Formula, System, Theory, Remark, Result
interstitial N₂ molecule in a-InGaO with In:Ga = 3:1, averaged over sites bordering voids, DD-PBE0 + transition-state theory with r2SCAN prefactors, a learned potential made the glass; not checked against measurements; a lower hop is often missed; one hop doesn't show how mobile it is, "log10 of the lowest-barrier hop rate per second for N₂ migration, charge 0, at 100 °C -12.3; log10 of the lowest-barrier hop rate per second for N₂ migration, charge 0, at 250 °C -5.2; log10 of the lowest-barrier hop rate per second for N₂ migration, charge 0, at 400 °C -1.3"
O₂ interstitial in amorphous Ga₂O₃, averaged over sites bordering voids, HSE06 (relaxed in HSE06) + transition-state theory with r2SCAN prefactors, a learned potential made the glass; not checked against measurements; only 4 of 8 sites gave a value; it may sooner change its charge at most sites; a lower hop is often missed; one hop doesn't show how mobile it is, "log10 of the lowest-barrier hop rate per second for O₂ migration, charge 0, at 100 °C -25.7; log10 of the lowest-barrier hop rate per second for O₂ migration, charge 0, at 250 °C -14.9; log10 of the lowest-barrier hop rate per second for O₂ migration, charge 0, at 400 °C -8.9"
interstitial H in amorphous In-Ga-Zn oxide (In:Ga:Zn = 2:1:2), mean over sites, HISS + transition-state theory with r2SCAN prefactors, a learned potential made the glass; not checked against measurements, "log10(k/s⁻¹) for the lowest-barrier proton transfer between O atoms at 100 °C, q = +1 2.1"
substitutional H on an O site in amorphous indium tin oxide (In/Sn = 1/1), site-averaged, HSE06 (relaxed in HSE06) + transition-state theory with r2SCAN prefactors, a learned potential made the glass; not checked against measurements, "order of magnitude (log10) of the per-second rate of the lowest-barrier hop from H on metal to hydroxyl at 100 °C, charge +1 3.0; order of magnitude (log10) of the per-second rate of the lowest-barrier hop from H on metal to hydroxyl at 250 °C, charge +1 5.9; order of magnitude (log10) of the per-second rate of the lowest-barrier hop from H on metal to hydroxyl at 400 °C, charge +1 7.6"
interstitial chlorine in amorphous InGaZnO₄ quenched at 3 K/ps, site-averaged, HISS + transition-state theory with r2SCAN prefactors, a learned potential made the glass; not checked against measurements; a lower hop is often missed; one hop doesn't show how mobile it is, "log₁₀(k/s⁻¹) for the lowest-barrier Cl hop to another site, q = -1, 100 °C -2.8; log₁₀(k/s⁻¹) for the lowest-barrier Cl hop to another site, q = -1, 250 °C 1.7; log₁₀(k/s⁻¹) for the lowest-barrier Cl hop to another site, q = -1, 400 °C 4.1"